Computed values

RPBE on rescaled r²SCAN geometries gives a substrate-free layer, 0.9 nm thick, parallel to the (110) plane of wolfram (W) (Im-3m) (4-atomic-layer film with current flowing along [001] at 300 K) (remark: not checked against measurements) a G_ball/W (ΔE_F = -0.2 eV) of 15.7 G₀/nm, a G_ball/W (ΔE_F = -0.1 eV) of 16.2 G₀/nm, a G_ball/W (ΔE_F = +0.1 eV) of 16.4 G₀/nm and a G_ball/W (ΔE_F = +0.2 eV) of 17.2 G₀/nm.